## K2ThF6 (P-62m)
DFT-r2SCAN results
calculated smallest direct gap: 7.309 eV

## C6H6Se4 (P21)
HSE06+D3 results
calculated smallest direct gap: 1.740 eV

## C8H20AuF6N4P (C2/m)
DFT (LDA) results
remark: doubtful: the k-points may have missed a band edge, or a crossing of bands
calculated smallest direct gap: 3.354 eV

## stillwellite-type PbBPO5, +1.2% biaxial strain parallel to (10-10)
B3PW91 results
calculated smallest direct gap: 6.382 eV
median energy of the optical transitions: 12.02 eV